Task: estimate the PBEsol (partly with r²SCAN force constants) + T-matrix result for a vacancy on Sn's site in rutile SnO2 (P42/mnm) (charge -4) (remark: not checked against measurements; the defect's scattering is probably a little low; a charged defect's resonance can depend on the cell's size; the change in the bonds probably reaches beyond the atoms calculated; a lower structure may have been missed; this charge state may not be the stable one).
Answer: lowest resonant phonon-scattering frequency (sharp or broad, from the scattering phase shifts) 2.2 THz

Q: What does HSE06 on r²SCAN geometries give for a Zn atom (bonded to 3 O and 1 H; to 4 O without the defect; 1.73 Å from the defect) at an O vacancy holding two H (charge 0; as two H on metals; the missing O was bonded to 2 Ga and 1 Zn; nearest metals Ga at 1.7 Å, Ga at 1.9 Å, Zn at 2.0 Å, Ga at 3.0 Å and Ga at 3.2 Å) in amorphous Ga-Zn-O with Ga:Zn = 5:1 (remark: such values missed their lab check; a learned potential made the glass)?
A: The quadrupole coupling C_Q of ⁶⁷Zn is 24.9 MHz.

Q: What does HSE06 ΔSCF give for an O atom (bonded to 1 Si at 1.62 Å, 1 Zr at 2.17 Å and 1 Hf at 2.45 Å; 2.9 Å from the defect's centre; 0.2 Å into the amorphous SiO2 from the interface) at an O vacancy with added Cl (charge +1; 0.6 Å into the orthorhombic Hf0.5Zr0.5O2 from the interface) in a stack of o-phase Hf0.5Zr0.5O2(100) on an amorphous SiO2 layer (remark: atoms' shifts narrowly missed their lab check; one small model of the interface; the alloy is an ordered stand-in)?
A: The core-level O 1s binding-energy shift (relative to the same atom without the defect) is 0.09 eV.

Task: estimate the r²SCAN-D4/SMD//B3LYP-D4 result for ethylenediamine-promoted Si–O bond hydrolysis of the SiO2 cluster model Si(OSiH3)3-OH in water (3 extra explicit H2O, [etchant] = 1 M, associative pathway) (remark: this method missed its lab check).
Answer: Gibbs energy of the reactant complex relative to the separated reactants (25 °C) -12.8 kJ/mol, Gibbs energy of the first transition state relative to the separated reactants (Si-O forms and H transfer, 25 °C) 40.3 kJ/mol, Gibbs energy of the first intermediate relative to the separated reactants (adduct, 25 °C) 32.0 kJ/mol, Gibbs energy of the second intermediate relative to the separated reactants (adduct, 25 °C) 16.7 kJ/mol, Gibbs energy of the third transition state relative to the separated reactants (H transfer, 25 °C) 32.1 kJ/mol and Gibbs energy of the third intermediate relative to the separated reactants (adduct, 25 °C) 31.3 kJ/mol

Task: estimate the binary-encounter-Bethe (BEB) theory on G0W0 levels//ωB97X-D3(BJ) result for gaseous TiH3Cl (name: chlorotrihydridotitanium) (remark: not checked against measurements).
Answer: total electron-impact ionization cross section at 12 eV 0.0629 Å², total electron-impact ionization cross section at 15 eV 1.36 Å², total electron-impact ionization cross section at 20 eV 3.57 Å², total electron-impact ionization cross section at 30 eV 6.25 Å², total electron-impact ionization cross section at 50 eV 8.14 Å² and total electron-impact ionization cross section at 70 eV 8.48 Å²

Q: What does HISS give for an iron dopant on a lanthanum site (FeLa) in A-La2O3 (M_tot = 5 μ_B at q = 0, M_tot = 4 μ_B at q = -1) (remark: such values missed their lab check)?
A: The relaxation energy (charge 0, from the geometry of charge -1) is 1.98 eV and the relaxation energy (charge -1, from the geometry of charge 0) is 1.37 eV.

Task: estimate the ωB97M-V/C-PCM//B3LYP-D4 with no outer waters result for the aqueous equilibrium [Zn(H2PO4)2(H2O)3] + H2PO4⁻ ⇌ [Zn(H2PO4)3(H2O)3]⁻ (ligand, in any protonation state: phosphate) (remark: the same calculation in ωB97M-V/SMD missed its lab check).
Answer: log10 of the binding constant at 25 °C 6.0

Q: What does DD-r²SCAN + one-dimensional multiphonon theory with HSE06 coupling give for a pair made of a gallium monovacancy and a zinc dopant on a gallium site (VGa–ZnGa) in alpha-GaN (net spin moment: 2 μB for charge -2, 1 μB for charge -3, metastable defect configuration for charge -3) (remark: the pair isn't bound at some charges; such values missed their lab check badly, and real capture can be far faster)?
A: The direct multiphonon capture cross-section at 300 K (electron capture at charge -2) is 3.2e-21 cm².

Q: What does RPBE on rescaled PBEsol geometries give for the solute Co on the (100) surface of Cu (Fm-3m) (unreconstructed, with the step along [011], on the vicinal (9 -1 1) surface with terraces 11.4 Å wide, one Co per 7.6 Å of step, with Co in place of a top-layer Cu atom at the step's foot)?
A: The magnetic moment of Co is 1.7 μB.

Q: What does rev-vdW-DF2 give for Rh(CH2CHCHCH2)Cp adsorbed on Rh(211) precovered with 1.7 (Cp) per nm² (lateral cell area: 1.78 nm²) (remark: the search may have missed a lower arrangement of the layer)?
A: The net Bader charge on the adsorbate is -0.34 e, the work function change on adsorption is -0.18 eV and the highest harmonic wavenumber of the adsorbate is 3152 cm-1.

Q: What does LAK on r²SCAN geometries give for a Zn atom (bonded to 4 O at 1.94 to 2.03 Å) in amorphous Ga-Zn oxide (Ga:Zn = 2:1) (defect-free, quenched sample 5) (remark: such values missed their lab check; a learned potential made the glass)?
A: The quadrupole coupling C_Q of ⁶⁷Zn is 11.0 MHz.

Q: What does HSE06 on r²SCAN geometries give for a Ga atom (bonded to 4 O; 2.62 Å from the defect) at interstitial H (charge -1; as a hydroxyl; nearest metals Zn at 2.5 Å, Zn at 2.6 Å, Ga at 2.6 Å, Zn at 2.7 Å and Zn at 3.0 Å) in In-Ga-Zn oxide (amorphous, 5:1:6 metal atomic ratio) (remark: such values missed their lab check; a learned potential made the glass; it may ionize in a larger cell; metals trap two of the electrons, and in HSE06 such forms are almost never as stable as charge +1; includes a lasting rearrangement of the glass)?
A: The quadrupole coupling C_Q of ⁷¹Ga is 21.8 MHz.

Q: What does r2SCAN give for a Zn atom (bonded to 4 O; 3.77 Å from the defect) at an O vacancy with one H 2.2 Å away (charge -1; as H on metal; the missing O was bonded to 4 Zn; the metals nearest to the vacant site are Zn at 1.6 Å, Zn at 1.6 Å, Zn at 1.9 Å, Zn at 2.3 Å and Zn at 3.4 Å) in amorphous In-Zn-O with In:Zn = 1:5 (remark: not checked against measurements; a learned potential made the glass; it may ionize in a larger cell; metals trap two of the electrons, and in HSE06 such forms are almost never as stable as charge +1; without the cell's charged background, about 0.2 eV higher per unit of positive charge; with the core hole its sign may differ)?
A: The initial-state Zn 1s binding-energy shift (relative to its element's mean in the defect-free film) is 0.00 eV and the initial-state Zn 1s binding-energy shift (relative to the same atom without the defect) is -0.11 eV.

Task: estimate the r²SCAN ΔSCF on r²SCAN+rVV10 geometries result for a C atom (bonded to 3 H and C; 2.9 Å above the adsorbate-free surface's top heavy atom; one of 2 alike) of intact adsorbed AlEt3 on clean GaAs(110) surface (coverage 0.74 × 10¹⁴ cm⁻²) (remark: not checked against measurements; partly dissociated, with a bond stretched by over 18%).
Answer: core-level C 1s binding-energy shift (relative to C bonded to 3 H and C in gaseous AlEt3) -0.80 eV, initial-state part of the C 1s shift (relative to C bonded to 3 H and C in gaseous AlEt3) 0.77 eV and final-state (screening) part of the C 1s shift (relative to C bonded to 3 H and C in gaseous AlEt3) -1.57 eV

Q: What does r2SCAN give for a pair made of a zirconium dopant on a hafnium site and a tin dopant on a hafnium site (ZrHf–SnHf) in baddeleyite-type HfO2 (charge -2, atom: Sn with 7 O at 2.14 to 2.60 Å, part of the defect)?
A: The Bader charge of Sn (ground state) is 1.54 e.

Task: estimate the HSE06 ΔSCF on r²SCAN+rVV10 geometries result for an O atom (bonded to C, and to Cu of the surface) of intact adsorbed HCOOH on clean Cu2O(111) surface (coverage 0.81 × 10¹⁴ cm⁻²) (remark: not checked against measurements; another termination may be more stable; the surface is metastable, as it has a lower form; partly dissociated, with a bond stretched by over 18%; includes a rearrangement of the slab).
Answer: core-level O 1s binding-energy shift (relative to O bonded to C in gaseous HCOOH) -1.09 eV

Task: estimate the r2SCAN result for an In atom (bonded to 6 O; 3.44 Å from the defect) at interstitial H (charge +1; as a hydroxyl; nearest metals Zn at 2.5 Å, Zn at 2.5 Å, In at 2.6 Å, Zn at 2.9 Å and Zn at 2.9 Å) in amorphous In-Zn-O with In:Zn = 1:1 (remark: not checked against measurements; a learned potential made the glass; without the cell's charged background, about 0.2 eV higher per unit of positive charge; with the core hole its sign may differ).
Answer: initial-state In 1s binding-energy shift (relative to its element's mean in the defect-free film) 0.04 eV and initial-state In 1s binding-energy shift (relative to the same atom without the defect) 0.15 eV

Q: What does r²SCAN on HSE06 geometries give for a pair made of interstitial carbon and a titanium dopant on a silicon site (C_i–Ti_Si) in 4H-SiC (No. 186) (4H polytype, charge +1, spin 1/2, on the quasi-cubic site of Si, about Cs symmetry, nucleus: Si with 4 C at 1.86 to 1.93 Å, 4.54 Å from the atom with the most spin) (remark: this charge is never the stable one)?
A: The net spin on the atom (in its Voronoi cell) is 0.021 electrons.

Task: estimate the HSE06+D3(BJ) result for an O dangling bond (backed by two Hf) with added H near the interface of amorphous HfO2 on monolayer MoS2 (1.2 Å into the amorphous HfO2 from interface 1) (remark: one site in one model; a lower structure may be missing; not checked against measurements).
Answer: binding energy (positive if bound) relative to a free H atom (charge 0 before and after) 5.27 eV, binding energy (positive if bound) relative to a free H atom (Fermi level at the VBM of monolayer MoS2) 4.76 eV, binding energy (positive if bound) relative to a free H atom (Fermi level at mid-gap of monolayer MoS2) 4.27 eV and binding energy (positive if bound) relative to a free H atom (Fermi level at the CBM of monolayer MoS2) 3.21 eV

Task: estimate the LDA result for wurtzite ZnO with Be on 8.33% of the cation sites ((0001) film at +3% biaxial strain, one quasi-random Zn44Be4O48 cell, uniform polarization reversal through the layered hexagonal structure) (remark: not checked against measurements).
Answer: switching barrier 142.7 meV per formula unit, energy of the reversed state relative to the start, with the dopants left in place 0.1 meV per formula unit and spontaneous polarization (half the charge switched along c) 77.8 μC/cm²

Q: What does r²SCAN+rVV10//rev-vdW-DF2 give for the reaction CHCCHCO* → CHCCH* + CO* on Al/Ru-terminated RuAl(110) (remark: the same calculation in rev-vdW-DF2 missed its lab check; the slab's lower magnetic state isn't used)?
A: The activation barrier from the adsorbed reactant is 0.75 eV and the energy of the transition state relative to the gas-phase reactant is -4.03 eV.

Q: What does HSE06 give for polar orthorhombic (Pca21) ZrO2 with Sc on 6.25% of the cation sites and W on 3.12% of the cation sites (stress-free, one quasi-random Zr29Sc2WO64 cell) (remark: not checked against measurements)?
A: The mean optical permittivity is 4.71.

Task: estimate the PBEsol ΔSCF on HSE06 geometries result for a Zn atom (bonded to 4 O at 1.94 to 2.09 Å; 4.7 Å from the defect's centre; 0.5 Å into the amorphous InGa3Zn2O8 from the interface) at an O vacancy with added H (charge +3; 4.2 Å into the amorphous InGa3Zn2O8 from the interface) in a stack of amorphous HfO2 on amorphous InGa3Zn2O8 (remark: atoms' shifts narrowly missed their lab check; one small model of the interface; includes a wider rearrangement of the stack; atoms move off their sites; the passivant doesn't stay bonded at the defect).
Answer: core-level Zn 2p binding-energy shift (relative to the same atom without the defect) 0.24 eV, initial-state part of the Zn 2p shift (relative to the same atom without the defect) 0.13 eV and final-state (screening) part of the Zn 2p shift (relative to the same atom without the defect) 0.11 eV

Q: What does binary-encounter-Bethe (BEB) theory on Hartree-Fock orbitals with an ωB97M-V threshold give for gaseous AlF(NH2)2 (name: diamidofluoroaluminium) (remark: this method missed its lab check)?
A: The peak total electron-impact ionization cross section is 8.32 Å².